First-principles data

At the DFT-HSE06 level, Hg3Te2F2 (No. 199) shows a theoretical bandgap of 2.0 eV.

According to DFT-HSE06, SrCa2Tl2As4 (C2/m) has a theoretical bandgap of 0.5 eV.